First-principles data

| crystal | symmetry | case | measured | theory | computed band-gap energy [eV] |
|---|---|---|---|---|---|
| Hg3AsSe4I | - | isolated sheet, in-plane strain: +2%, biaxial | - | HSE06@PBE | 2.7 |
| high quartz (SiO2) | - | (10-10)-plane biaxial strain: +1.5% | unstrained SiO2 (phase not stated): band gap 9.0 eV (indirect) | GW (G0W0 from PBE) | 8.6 |
| IrPt3Si4 | Pm | uniaxial strain ∥ [001]: -3% | - | DFT-PBEsol | 0.0 |
| Cd2AsBr | R3m | - | - | LDA (VWN) | 0.0 |